First-principles data

Within MS0, monoclinic ScBiAs₂Se₄Te₂ in Cm (remark: doubtful: it includes the strain energy of another functional's geometry) is found to have a ΔE_mix vs. Cm ScAs₃Se₄Te₂ and Cm ScBi₃Se₄Te₂ of 4.591 meV/atom.